{"formula": "WTi3Si3Ge", "sg": "Pm", "xc": "r2SCAN+rVV10", "formation energy per atom [eV atom⁻¹]": -0.36}
{"formula": "HfZr3N4", "sg": "Pm-3m", "xc": "DFT-PBEsol", "formation energy per atom [eV atom⁻¹]": -1.97}
{"formula": "α-SnO", "xc": "DFT (LDA)", "remark": "doubtful: it includes the strain energy of another functional's geometry", "formation energy per atom [eV atom⁻¹]": -1.52, "observed": "formation enthalpy -285.8 kJ/mol (romarchite)"}
{"formula": "Hf2N2O", "sg": "Cm", "xc": "DFT-PBEsol", "formation energy per atom [eV atom⁻¹]": -2.31}
{"formula": "Al6Sb5P", "sg": "Cm", "xc": "DFT-PBE", "formation energy per atom [eV atom⁻¹]": -0.22}
{"formula": "Ta5Nb3C2N2", "sg": "Pm", "xc": "DFT-PBEsol", "formation energy per atom [eV atom⁻¹]": -0.80}
{"formula": "GeSb2Se2Te2", "sg": "R3m", "case": "freestanding sheet, 1 layer", "xc": "MACE-MPA-0 (machine-learned potential)", "remark": "doubtful: it includes the strain energy of another functional's geometry", "formation energy per atom [eV atom⁻¹]": -0.16}
{"formula": "Janus PtSSe", "sg": "P3m1", "case": "sheet, 1 layer", "xc": "optB88-vdW", "remark": "doubtful: it includes the strain energy of another functional's geometry", "formation energy per atom [eV atom⁻¹]": -0.32}